Q: What does DFT (r2SCAN) give for a neutral Rh vacancy in Y4Ru3Rh (P4/mmm) (32-atom cell)?
A: The density of states within about 0.4 eV of the Fermi level is 0.649 states/eV per atom.

Q: What does rVV10 give for a phosphorus substitutional on tellurium (P_Te) (site 3 of 3) in ZrTe₃ (P2₁/m) (1 in 24)?
A: The density of states within about 0.4 eV of the Fermi level is 0.377 states/eV per atom.

Q: What does HISS give for the (101̄1) face of Ta₃Nb₄Co₆ (R3̄m) (12.6 Å film) (remark: doubtful: it includes the strain energy of another functional's geometry)?
A: The surface energy is 3.29 J/m².

Task: estimate the DFT (PBEsol) result for Ga3Al3SbP2As3 (Cm).
Answer: mean distance from P to its 4 nearest neighbours 2.381 Å and mean distance from Sb to its 4 nearest neighbours 2.614 Å

Q: What does hybrid DFT (HSE06) give for MnNi₂Zn (I4/mmm)?
A: The net magnetic moment is 1.18 μB per atom.

Task: estimate the DFT (r2SCAN) result for Zr₈N₂O₃ (C2/m).
Answer: shortest distance between two atoms 2.209 Å

Task: estimate the B3LYP result for a phosphorus substitutional on oxygen (P_O) in zircon GdVO₄ (1 in 24).
Answer: theoretical gap between filled and empty levels 1.808 eV, net spin moment of the cell 43 μB and largest spin moment on one atom 6.946 μB

Task: estimate the DFT (r2SCAN) result for the (112̄0) face of GaAl₃P₃As (P3m1) (5.8 Å film).
Answer: electron affinity 4.42 eV

Q: What does HISS give for Cl substituting for Se in a sheet of Mg2SeI2 (1 in 9) (remark: doubtful)?
A: The net spin moment of the cell is 1 μB.

Q: What does HSE12s+SOC give for the (112̄0) face of RbLiHgF₆ (P312) (5.4 Å film)?
A: The theoretical smallest direct gap is 1.587 eV.

Q: What does HSE12+SOC give for the (110) face of TiNi₂Ga (P4/mmm) (4.3 Å film)?
A: The work function is 4.34 eV.

Task: estimate the hybrid DFT (HSE06) result for the (101) face of Nb₅Mo₄Ru (P4/mmm) (12.5 Å film).
Answer: work function 3.53 eV